Calculated properties

## individual Hf atom on an uncovered AlN(10-10) substrate
HSE06+D3(BJ)//r2SCAN+rVV10 results
remark: the same calculation in r2SCAN+rVV10 missed its lab check on metal adatoms; the adatom is metastable, as it's lower once it enters or rearranges the surface
adatom binding energy relative to the free atom (negative = bound): -4.866 eV

## Si in Fd-3m, No. 227, 90° Shockley partial dislocation with an V interstitial, Burgers vector 1/6⟨112⟩, line along ⟨110⟩, glide plane (111), core structure: glide set, with the double-period reconstruction, one defect per 15.4 Å of line
HSE06 on r2SCAN geometries results
remark: the same calculation in r2SCAN missed its lab check
binding energy to the dislocation in charge state +1 (positive = attractive): 0.43 eV
binding energy to the dislocation in charge state +2 (positive = attractive): 0.26 eV
binding energy to the dislocation in charge state 0 (positive = attractive): 0.44 eV

## N2H4(a) → NH2NH(a) + H(a) on Ru(0001) precovered with 1.3 2,3-dimethylbutadiene/nm², 1.59 nm² cell, dmbd: 2,3-dimethylbutadiene
RPBE//rev-vdW-DF2 results
reaction barrier measured from the adsorbed reactant: 0.95 eV
transition-state energy relative to the separately adsorbed products: 1.59 eV

## bare m-ZrO2(-111) surface, surface O atom (bonded to 2 Zr, and to Zr of the adsorbate; 0.1 Å above the adsorbate-free surface's top heavy atom) beside intact adsorbed Zr(NEtMe)4, surface coverage 0.75 nm⁻²
HSE06 ΔSCF on r2SCAN+rVV10 geometries results
remark: its lab check passed, but had no case like this
binding energy E_b of the oxygen 1s level with respect to the vacuum level of the surface without adsorbates (calibrated to one measured line): 534.54 eV
O 1s chemical shift referenced to the substrate's own O 1s line: -0.64 eV

## hexagonal La2O3, tin incorporated on the lanthanum sublattice (Sn_La), charge -2, spin 1/2, about C1 symmetry, nucleus: O with 1 Sn at 2.31 Å and 3 La at 2.31 to 2.45 Å, 2.31 Å from the atom with the most spin, mean of 2 alike
DD-PBE0 on HSE06 geometries results
remark: this charge is never the stable one
¹⁷O Fermi contact term: -20.2 MHz
electron–nuclear dipolar coupling constant T for ¹⁷O (A∥ = A_iso + 2T): -9.67 MHz
electric quadrupole interaction constant eQV_zz/h of O-17: -1.76 MHz
spin-up minus spin-down electron count in the atom's Voronoi cell: 0.081 electrons

## near-interface oxygen vacancy in the a-Al2O3/SnO(001) stack, 1.5 Å from interface 2 in a-Al2O3, coordinated by 3 Al
HSE06+D3(BJ) results
remark: one site in one model; this method missed its lab check
isotropic part of the 27Al hyperfine tensor at the atom with the largest spin, charge state +1: 324.4 MHz

## monoclinic HfO2 in P21/c, Si on Hf's site next to Y on Hf's site, charge -1, atom: Y with 7 O at 2.13 to 2.38 Å, part of the defect
r²SCAN results
ground-state Bader charge of Y: 2.24 e

## reaction Mo((CH3)3CN)(N(CH3)2)* → Mo(N(CH3)2)* + (CH3)3CN* on Mo/Si-terminated tetragonal MoSi2(110)
r2SCAN+rVV10//rev-vdW-DF2 results
remark: this method puts whole depositions too far uphill
reaction energy with each species adsorbed separately: 0.32 eV

## GeSe with an amorphous structure, reaction Ge-Se + NH3 → Ge-NH2 + H-Se of one molecule with one Ge-Se bond, single representative bond, d(Ge–Se) = 2.4 Å, ∠Ge–Se–Ge = 96°, attacked Ge bonded to 2 Se + 2 Ge, leaving Se to 2 Ge
r2SCAN on r2SCAN+rVV10 geometries results
remark: the same calculation in r2SCAN+rVV10 missed its lab check on reaction energies; a learned potential made the glass; other bonds change too; the attacked bond doesn't fully break
energy of the product minus that of the free molecule plus the empty glass: 1.57 eV

## cubic BAs, sodium incorporated on the boron sublattice (Na_B), -2 charge state, Na relaxes to an interstitial-like position next to the vacated site
PBEsol results
remark: from a small supercell, whose images affect the defect strongly
Na–B distance for the 3 nearest B atoms among the neighbors of Na and of its initial site: 2.35 angstrom
Na–As distance for the 3 nearest As atoms among the neighbors of Na and of its initial site: 2.37 angstrom
interatomic distance between Na and the 4th through 6th closest of the arsenic atoms adjacent to it or to its unrelaxed position: 2.69 angstrom
Na–As distance (7th nearest As among the neighbors of Na and of its original site): 3.49 angstrom

## ruthenium silicide (RuSi) in Pm-3m, No. 221, Ar bound to the Ru vacancy, 8 Si and 6 Ru around Ar, counting the energy to form the vacancy, Ar dissolved from its own gas, removed Ru placed in a pure Ru reservoir
r2SCAN+rVV10 on rescaled r2SCAN geometries results
remark: not checked against measurements
dissolution energy neglecting zero-point vibrations: 10.75 eV
impurity solution energy after r2SCAN zero-point correction: 10.79 eV

## amorphous Ga-Zn-O with Ga:Zn = 1:5, O atom (bonded to 1 Ga and 3 Zn; 2.58 Å from the defect) at an O vacancy holding two H (charge +2; as one H on metal and a hydroxyl; the missing O was bonded to 1 Ga and 3 Zn; nearest metals Ga at 1.8 Å, Zn at 1.9 Å, Zn at 2.5 Å, Ga at 3.2 Å and Zn at 3.2 Å)
HSE06 on r2SCAN geometries results
remark: such values missed their lab check; a learned potential made the glass
¹⁷O QCC (C_Q): 3.49 MHz

## amorphous InGaZnO_x (In/Ga/Zn molar ratio 2/3/1), Zn atom (bonded to 3 O; to 4 O without the defect; 1.77 Å from the defect) at an O vacancy (charge 0; the missing O was bonded to 1 In, 1 Ga and 2 Zn; nearest metals Ga at 1.3 Å, Zn at 1.8 Å, Zn at 1.9 Å, In at 2.4 Å and In at 3.3 Å)
r²SCAN results
remark: such values missed their lab check; a learned potential made the glass
C_Q (e²qQ/h) of ⁶⁷Zn: 11.8 MHz
EFG asymmetry parameter η: 0.60

## amorphous Al2O3 with 7.2×10¹⁴ F atoms/cm², ligand transfer F* + AlCl3 → Cl* + AlFCl2, which hands Cl to a top Al atom (originally bonded to 2 O and 2 F), 1.11 nm² supercell
rev-vdW-DF2//r2SCAN+rVV10 results
remark: r2SCAN+rVV10 missed its lab check on barriers; one patch of a glass that a learned potential made; the barrier may be largely the molecule's release from another site; the surface is metastable, as it has a lower form
energy barrier from the adsorbed state: 0.84 eV
TS energy relative to separated reactants: -0.86 eV
reverse activation energy from the adsorbed products: 0.67 eV
E_a,overall (largest rise from any state to a later one, incl. desorption): 1.70 eV

## tetragonal P4mm PbTiO3(001) ferroelectric capacitor with Rh(001) electrodes under short-circuit boundary conditions, 16 cation planes thick, ending in TiO2 below and PbO above, fcc Rh strained to fit the film, abrupt single-domain model, at the bottom electrode
PBEsol with a finer k-mesh on r2SCAN+rVV10 geometries results
remark: the same calculation in r2SCAN+rVV10 missed its lab check; carriers spilled into the film in r2SCAN+rVV10, so barriers and fields reflect a pinned band edge, not the interface; includes any change in the interface's bonding
change in electron barrier height on polarisation reversal (pointing away from the electrode minus towards it): 1.03 eV

## gaseous ScCl3(NCMe)⁻, doublet, rearranged, anion of: (acetonitrile)trichloroscandium
ωB97X-D3(BJ) results
shortest d(Sc–Cl): 2.374 angstrom
Sc-N internuclear distance: 2.167 angstrom